Computed values

lithium calcium germanate (Li2CaGeO4) (I-42m) (-1.5% isotropic strain within the (001) plane) was studied in r2SCAN+rVV10, where its average electron effective mass equals 0.49 mₑ.
Al1 As3 Ga2 (Imm2) (+4.5% isotropic strain within the (001) plane) was studied in GLLB-SC, where its average electron effective mass equals 0.06 mₑ.